NbS₂ [P6₃/mmc], atomically thin sheet, layer count 2 / PBE+D3(BJ) / cleavage energy 0.61 J/m²
Hf3TiS8 [P2/m], sheet, 2 layers / PET-OMat-S+D3(BJ) (machine-learned potential) / cleavage energy 0.44 J/m²
GeIn2Te4 [R3m], sheet, 1 layer / r²SCAN+rVV10 / cleavage energy 0.31 J/m²
Sn2S3Se [Pm], sheet, 2 layers / rev-vdW-DF2 / cleavage energy 0.34 J/m²
Ga2TeSe [R3m], sheet, 2 layers / PBE+D3(BJ) / cleavage energy 0.33 J/m²
Hf₂ZrSe₆ [P3̄1m], atomically thin sheet, layer count 2 / MACE-MPA-0+D3(BJ) (machine-learned potential) / cleavage energy 0.46 J/m²
GeSb2SeTe3 [R3m], sheet, 1 layer / rev-vdW-DF2 / cleavage energy 0.38 J/m²
In₄Ga₂TeSe₅ [Cm], atomically thin sheet, 1-layer-thick film / optB88-vdW / cleavage energy 0.28 J/m²
Bi₃SbTe₆ [Pm], atomically thin sheet, 1-layer-thick film / PBE+D3(BJ) / cleavage energy 0.46 J/m²
WMo₂S₆ [Cm], atomically thin sheet, layer count 2 / PBE+D3(BJ) / cleavage energy 0.56 J/m²
BN [P6̄m2], atomically thin sheet, layer count 4 / r²SCAN+rVV10 / cleavage energy 0.41 J/m²
Mo₂ReS₃Se₃ [Cm], atomically thin sheet, 1-layer-thick film / r²SCAN+D3(BJ) / cleavage energy 0.43 J/m²